First-principles data

[rev-vdW-DF2] SiH3SiH2 adsorbed on Ir(111) precovered with 11.6 F per nm², 1.03 nm² cell (remark: a bond is so stretched that an adsorbate may be little more than its pieces): shortest adsorbate-to-substrate Si–Ir bond distance = 2.37 angstrom, shortest adsorbate-to-substrate H–Ir bond distance = 1.64 angstrom, largest Si-H bond length inside the adsorbate = 1.65 angstrom, r(Si–Si) within the adsorbate = 2.34 angstrom